DFT results

| crystal | space group | method | result |
|---|---|---|---|
| cubic AlTe | #225 | r²SCAN+SOC | density of states within about 0.2 eV of the Fermi level 0.436 states/eV per atom |
| tetragonal Pt₂CuZn | #123 | DFT (PBEsol) | density of states within about 0.2 eV of the Fermi level 0.489 states/eV per atom; mean Fermi velocity 5.492 10⁵ m/s; shear modulus (Hill average) 68.16 GPa; Young's modulus (Hill average) 184.8 GPa; elastic constant C11 294.5 GPa; elastic constant C12 174.7 GPa |
| orthorhombic Ba₃La | #65 | DFT (PBEsol) | density of states within about 0.2 eV of the Fermi level 1.465 states/eV per atom; shear modulus (Hill average) 7.63 GPa; Young's modulus (Hill average) 19.05 GPa; Poisson's ratio (Hill average) 0.248; longitudinal speed of sound in a polycrystal 2.221 km/s; transverse speed of sound in a polycrystal 1.286 km/s |
| monoclinic PbSi₂Ge₂ | #8 | DFT (LDA) | density of states within about 0.2 eV of the Fermi level 0.083 states/eV per atom |